## polar orthorhombic (Pca21) ZrO2 with Be on 3.12% of the cation sites and compensating vacancies on 1.56% of the O sites, stress-free, one quasi-random Zr31BeO63 cell, single domain, axis 1 the long one and 3 along the polarization as counted from fluorite
LDA results
remark: not checked against measurements
piezoelectric constant e33: -2.90 C/m²
piezoelectric constant e31: -0.71 C/m²
piezoelectric constant e32: -2.36 C/m²
piezoelectric constant e15: 0.30 C/m²
piezoelectric constant e24: 0.89 C/m²

## iPrOH adsorbed on AlN(0001), with NH2 on three in four of the top Al atoms and NH3 on the rest, adsorbed as the whole molecule, 1.00 per square nanometre
HSE06-D3//r2SCAN+rVV10 results
remark: not checked against measurements; the slab has an unscreened polarization field
adsorption energy (negative if bound): -0.50 eV

## NbP (I41md), free-standing 0.78 nm diameter [110] nanowire, 14 atoms per repeat, as Nb7P7
RPBE on rescaled r2SCAN geometries results
density of states at the Fermi level: 0.502 states/(eV atom)

## reaction NiBr(NH₂)(g) + e⁻ → NiBr⁺(g) + NH₂⁻(g) + e⁻
B2GP-PLYP-D3(BJ)//ωB97X-D3(BJ) results
remark: not checked against measurements; a ground state's spin is unsure
thermochemical threshold energy at 0 K: 11.41 eV

## OSG (SiCOH) with a Si-CH₂-Si to Si-O-Si ratio of 1:3 (Si₃₂C₁₆O₄₈H₃₂ cell), reaction Si-O + HBr → Si-Br + H-O of one molecule with one Si-O bond, lowest value found among bonds of this type
r2SCAN on r2SCAN+rVV10 geometries results
remark: the same calculation in r2SCAN+rVV10 missed its lab check on reaction energies; the glass is a bond-switching model
reaction energy (from the free gas and the empty glass, negative if favourable): 0.26 eV

## first intermediate in the aqueous cleavage of the Si-H bond of Si(SiH3)(CH3)(OH)-H (a cluster model of silicon with carbon) by F⁻, 3 further explicit waters, etchant at 1 mol/L, associative path; at this point: adduct
ωB97M-V/SMD//B3LYP-D4 results
Si-H Wiberg bond order (bond to the leaving group): 0.89
intrinsic atomic orbital charge on the central Si: 1.10 e
intrinsic atomic orbital charge on the leaving H: -0.20 e
Si-F Wiberg bond order (new bond): 0.33

## zinc-blende SiGe (F-43m), nearest-neighbor B(Ge)–Hᵢ pair, an ordered alloy, charge -1, spin 1/2, about C3v symmetry, nucleus: B with 1 H at 1.32 Å and 3 Si at 2.05 Å, part of the defect, 3.06 Å from the atom with the most spin
PBEsol on HSE06 geometries results
remark: this charge is never the stable one; probably depends on the cell's size
isotropic ¹¹B hyperfine coupling a: 48.7 MHz
axial ¹¹B hyperfine coupling b (A∥ = a + 2b): 4.99 MHz
quadrupole coupling eQVzz/h of ¹¹B: 1.11 MHz
net spin on the atom (in its Voronoi cell): 0.072 electrons

## zinc-blende GaAs, nearest-neighbor Cu(Ga)–Hᵢ pair, lowest formation energy configuration for each q
DD-r2SCAN results
relaxation volume (charge 0): 5.5 Å³
slope of the formation energy with tensile biaxial strain in the (001) plane (charge 0, minimum over orientations): -60 meV/%
slope of the formation energy with tensile biaxial strain in the (001) plane (charge 0, maximum over orientations): -14 meV/%
slope of the formation energy with tensile strain under uniaxial stress along [110] (charge 0, minimum over orientations): -40 meV/%
slope of the formation energy with tensile strain under uniaxial stress along [110] (charge 0, maximum over orientations): 18 meV/%

## CH₂CH₂CH₂CH₂CH₂CH ring adsorbed on Ru(10-11)
rev-vdW-DF2 results
shortest bond from adsorbate C to surface Ru: 2.19 Å
shortest bond from adsorbate H to surface Ru: 1.87 Å
C-H bond length within the adsorbate: 1.18 Å
longest C-C bond length within the adsorbate: 1.54 Å

## β1-NiZn, r²SCAN geometry
LAK + Boltzmann transport with a constant mean free path results
remark: not checked against measurements
transverse orbital magnetoresistance Δρ/ρ (averaged over three axes, with field times mean free path at 100 T nm): 0.44 %
transverse orbital magnetoresistance Δρ/ρ (averaged over three axes, with field times mean free path at 1000 T nm): 15 %
longitudinal orbital magnetoresistance Δρ/ρ (averaged over three axes, with field times mean free path at 100 T nm): 0.081 %
longitudinal orbital magnetoresistance Δρ/ρ (averaged over three axes, with field times mean free path at 1000 T nm): 1.8 %

## InGaZnO₄ (P2/m), point defect Ga(Zn), Ga and Zn ordered in rows, charge +1, atom: Ga with 5 O at 1.87 to 2.25 Å, part of the defect
HSE06 ΔSCF on r2SCAN geometries results
remark: such values missed their lab check, which had only other elements
core-level Ga 2p binding-energy shift (relative to the perfect crystal): 0.64 eV

## reaction [Mn(H₂O)₆]³⁺ + Cl⁻ ⇌ [MnCl(H₂O)₅]²⁺ + H₂O in aqueous solution
ωB97M-V/SMD//B3LYP-D4 with no outer waters results
remark: this method missed its lab check; the method's mean absolute error on like measurements is 8.1 log units
log10 of the binding constant at 25 °C: 16.2
standard Gibbs energy of reaction at 25 °C: -92.5 kJ/mol

## wurtzite GaN (P6₃mc), point defect Gaᵢ, lowest formation energy configuration for each q
r2SCAN results
remark: not checked against measurements
relaxation volume (charge +2, Fermi level at the valence band top): 18.7 Å³
relaxation volume (charge +2, Fermi level at the conduction band bottom): 30.1 Å³
slope of the formation energy with tensile biaxial strain in the (001) plane (charge +2, Fermi level at the valence band top): -335 meV/%
slope of the formation energy with tensile strain under uniaxial stress along [100] (charge +2, Fermi level at the valence band top): -113 meV/%

## bare Mo(110) slab, reaction Ru(EtCp)(NC4H4) → C11H12NRu* + H* (by C-H scission; Ru(EtCp)(NC4H4) = (ethylcyclopentadienyl)(pyrrolyl)ruthenium), slab cell with a surface area of 1.12 nm²
RPBE//r2SCAN+rVV10 results
remark: r2SCAN+rVV10 missed its lab check on barriers
transition-state energy (relative to the separated reactants): -1.06 eV

## a-InGaZnO (In:Ga:Zn = 3:1:1), O atom (bonded to 4 In; 3.87 Å from the defect) at an O vacancy (charge 0; the missing O was bonded to 3 In and 1 Ga; nearest metals In at 2.1 Å, In at 2.1 Å, Ga at 2.2 Å, In at 2.4 Å and In at 2.6 Å)
HSE06 on r2SCAN geometries results
remark: such values missed their lab check; a learned potential made the glass; it may ionize in a larger cell
quadrupole coupling C_Q of ¹⁷O: -2.24 MHz

## OH-terminated m-HfO₂(-111) (terminal OH: 2.3 nm⁻², bridging OH: 2.3 nm⁻²), C atom (bonded to 3 H and Si; one of 3 alike) of intact adsorbed SiHMe3, adsorbed at a surface density of 0.76 × 10¹⁴ per cm²
r2SCAN ΔSCF on r2SCAN+rVV10 geometries results
remark: not checked against measurements
core-level C 1s binding-energy shift (relative to C bonded to 3 H and Si in gaseous SiHMe3): -0.33 eV
initial-state part of the C 1s shift (relative to C bonded to 3 H and Si in gaseous SiHMe3): 0.59 eV
final-state (screening) part of the C 1s shift (relative to C bonded to 3 H and Si in gaseous SiHMe3): -0.92 eV

## added hydrogen atom in amorphous Pd₈₀Si₂₀, one simulation box, energy maximum along the lowest-barrier percolating route, surrounded by Pd at 1.70, 1.70 and 1.70 Å
r2SCAN results
remark: a learned potential made the glass
Bader charge of H: -0.07 e
rough partial volume of H: 4.7 Å³
largest displacement of a host atom (one of Pd): 0.12 Å

## B20 RuSi, point defect Te(Si), under the most favourable growth conditions for the dopant, Δμ_Te = -0.6 eV and Δμ_Si = -1.32 eV relative to the elemental phases
r2SCAN with HSE06 band edges results
remark: an unsure finite-size correction; not checked against measurements
formation energy with Fermi level at valence band top (charge +2): 1.85 eV
formation energy with Fermi level at valence band top (charge +1): 2.42 eV
formation energy with Fermi level at valence band top (charge 0): 3.12 eV
formation energy with Fermi level in mid gap: 2.59 eV

## the reaction C2H4* → CH2CH* + H* on N/Ti-terminated TiN(100)
harmonic transition-state theory on RPBE//rev-vdW-DF2 results
log10 of the backward rate constant in s⁻¹ (300 °C, per site at unit coverages): 7.5
log10 of the reaction probability per collision from the gas (300 °C): -15.8

## a-Ta₂O₅ with a surface OH coverage of 4.7 per nm², reaction OH* + BuPO3H2 → O2P(OH)Bu* + H2O (BuPO3H2 = butylphosphonic acid), slab cell with a surface area of 1.27 nm²
r2SCAN+rVV10 results
remark: one patch of a glass that a learned potential made; the slab has a lower form
H-O distance at the transition state (a bond that the reaction forms): 1.06 Å
Ta-O distance at the transition state (a bond that the reaction forms): 2.77 Å
O-H distance at the transition state (a bond that the reaction breaks): 1.38 Å
lower bound on the transition state's imaginary frequency: 34 cm-1

## clean Si(001)-2×1, band of the rock of SiH3 bonded to Ge (2 modes per cell) at the reacting site after the step SiH4(g) → SiH3* + H* (at neighbouring atoms of two dimers in one row (bare Si and bare Ge)), 2.4 nm² cell
r2SCAN+rVV10 results
remark: the product may have lower forms
harmonic wavenumber of the band's lowest mode: 508 cm-1
harmonic wavenumber of the band's highest mode: 514 cm-1

## a-SiO₂ with a surface OH coverage of 4.1 per nm², reaction O-H* + RuO4 → O-RuO3(OH)* at a full inhibitor layer of 2,2,6,6-tetramethyl-3,5-heptanedione (enol) (bound by Hthd + OH* → C11H19O2* + H2O; 1.4 per nm²), supercell area 1.45 nm², p_gas = 10 Pa
transition-state theory on HSE06-D3(BJ)//r2SCAN+rVV10 results
remark: not checked against measurements; one patch of a glass that a learned potential made; the reference layer relaxed to a lower form; the slab has a lower form; with estimated vibrations
log10 of the rate constant of the reaction from the adsorbed state in s⁻¹ (250 °C): -3.5

## reaction CN* → C* + N* on Hf/N-terminated HfN(100)
RPBE//rev-vdW-DF2 results
remark: the program warned about an electronic state; a much lower path may exist
activation barrier from the adsorbed reactant: 3.66 eV

## RuAl (Pm-3m), step along [1-10] on the (110) surface, unreconstructed monolayer-high step on vicinal (2 2 -1) with 6.0 Å wide terraces, second most favorable edge termination in PBEsol at the midpoint of the chemical potential range, 7-fold Ru as its least coordinated atom, Al-deficient by 0.5 atoms per step repeat compared with bulk plus terraces
PBEsol results
remark: such dipoles came out smaller than the few measured ones
step dipole moment per period (positive if it lowers the work function): 0.007 D